Task: estimate the PET-OMAD-S (machine-learned potential) result for a sheet of BiSbTe3 (-3% biaxial strain in its plane).
Answer: energy relative to the unstrained cell 10.26 meV/atom and mean in-plane stress, positive in tension -1.799 N/m

Q: What does r2SCAN give for Zn2GeSiN4 (P21, No. 4) ([001], [010] shear strain component = +2.25%)?
A: The energy relative to the unstrained cell is 1.830 meV/atom and the shear stress is 2.400 GPa.

Task: estimate the MACE-MPA-0 (machine-learned potential) result for cassiterite (SnO2) (+3% axial strain along [001] at fixed cross-section).
Answer: energy relative to the unstrained cell 11.82 meV/atom and uniaxial stress, positive in tension 9.804 GPa

Task: estimate the rev-vdW-DF2 result for Ge2SbGaTe5 (P3m1) (+0.5% biaxial strain in the (0001) plane).
Answer: energy relative to the unstrained cell 0.225 meV/atom and mean in-plane stress, positive in tension 0.340 GPa

Q: What does rigid-ion Morse (force field) give for TiSnBa2O6 (P4/mmm, No. 123) ((001)-plane biaxial strain: +3%)?
A: The energy relative to the unstrained cell is 17.90 meV/atom and the mean in-plane stress, positive in tension is 6.764 GPa.

Q: What does vdW-DF give for Sn4ZrS10 (P-3m1, No. 164) ((0001)-plane biaxial strain: -1.6%)?
A: The energy relative to the unstrained cell is 5.358 meV/atom and the mean in-plane stress, positive in tension is -2.125 GPa.

Task: estimate the PET-OMat-S+D3(BJ) (machine-learned potential) result for TiSn2S3Se3 (P3m1) (-2.25% biaxial strain in the (0001) plane).
Answer: energy relative to the unstrained cell 9.705 meV/atom and mean in-plane stress, positive in tension -3.184 GPa

Task: estimate the PBEsol result for CoB (Cmcm, No. 63) (uniaxial [100] strain of -1.2%) (remark: doubtful: it includes the strain energy of another functional's geometry).
Answer: energy relative to the unstrained cell -1.634 meV/atom